Computed values

## PtPdGeSi (Pm)
DFT (PBEsol) results
calculated band gap: 0.00 eV

## hexagonal Pb1 V3 (P6_3/mmc, No. 194)
rSCAN results
remark: doubtful: it includes the strain energy of another functional's geometry
formation energy: 0.17 eV/atom